Calculated properties

Calculations on AlBN2 (Cm) with SCAN (remark: doubtful) yield a hole mass (harmonic mean over directions) of 0.942 m_e.

With r2SCAN, we obtain for a sheet of ordered Mg$_{0.5}$Cd$_{0.5}$I$_2$ an ionization potential of 6.58 eV.

Calculations on the (110) surface of tetragonal WSi2 (I4/mmm) (11.4 Å film) with PBE yield a mean distance to the nearest neighbour of 2.551 Å, a distance between the film's outermost nuclei of 9.233 Å and a shortest distance between two atoms of 2.511 Å.

With rev-vdW-DF2, we obtain for a neutral Se antisite on the Mo site (Se$_{Mo}$) (site 1 of 4) in ordered MoS$_{0.25}$Se$_{1.75}$ (P3m1) (36-atom supercell, elemental reference states) a formation energy of 4.94 eV.

Calculations on indium manganese iron oxide (In$_2$MnFeO$_6$) (P$\bar{6}$m2) with HSE06 (remark: not the ground state) yield a largest spin moment on one atom of 3.962 μB.

With PBEsol, we obtain for a (100)-oriented surface of Ag-Cu-Al compound Ag$_2$CuAl (I$\bar{4}$m2) (t$_{film}$ = 3.8 Å) a mean distance to the nearest neighbour of 2.626 Å, a distance between the film's outermost nuclei of 2.306 Å and a shortest distance between two atoms of 2.590 Å.

Calculations on a neutral C interstitial in TiHfNbC3 (P3m1) (24-atom cell, from the pure elements) with PBEsol yield a formation energy of 4.20 eV.

Calculations on the neutral S vacancy (V$_{S}$) in NbMoS$_2$Se$_2$ (P$\bar{6}$m2) (24-atom supercell, elemental reference states) with r2SCAN (remark: doubtful: it includes the strain energy of another functional's geometry) yield a formation energy of 2.42 eV.

With PBEsol, we obtain for a (010)-oriented surface of hafnium titanium niobium nitride (HfTiNbN$_3$) (Imm2) (t$_{film}$ = 4.4 Å) (remark: doubtful) a density of states within about 0.2 eV of the Fermi level of 0.486 states/eV per atom.

With LDA, we obtain for Ba$_3$SrSc$_2$Nb$_2$O$_{12}$ (P4mm) (remark: doubtful: it includes the strain energy of another functional's geometry) an energy of mixing from Ba2ScNbO6 and Sr2ScNbO6 in the P4/mmm structure of 0.193 meV/atom.

With PBEsol, we obtain for P substituting for O (next to 6 Mg) in Mg5ZnO6 (C2/m) (1 in 12) (remark: doubtful) a net spin moment of the cell of 0.484 μB and a largest spin moment on one atom of 0.236 μB.

With PBEsol, we obtain for a (110)-oriented surface of V-Mn-Fe compound V$_2$MnFe (P4/mmm) (t$_{film}$ = 4.0 Å) (remark: doubtful) a surface energy of 2.96 J/m².

With PBE, we obtain for vanadium tantalum carbide (VTaC$_2$) (P4/mmm) a lattice constant a of 3.078 Å, a lattice constant c of 4.333 Å, a density of 10.35 g/cm³, a mean distance to the nearest neighbour of 2.167 Å and a shortest distance between two atoms of 2.167 Å.

With LDA, we obtain for a neutral Ta antisite on the Nb site (Ta$_{Nb}$) in ordered Ta$_{0.75}$Nb$_{0.25}$ (Fm$\bar{3}$m) (supercell of 32 atoms) a density of states within about 0.4 eV of the Fermi level of 1.279 states/eV per atom.

Calculations on the (0001) surface of CoNi2 (P-3m1) (12.0 Å film) with PBEsol yield a mean distance to the nearest neighbour of 2.426 Å, a distance between the film's outermost nuclei of 9.940 Å and a shortest distance between two atoms of 2.417 Å.

With RPBE, we obtain for a (010)-oriented surface of potassium platinum sulfide (K$_2$PtS$_2$) (Immm) (t$_{film}$ = 6.9 Å) (remark: doubtful: it includes the strain energy of another functional's geometry) a surface energy of 0.38 J/m².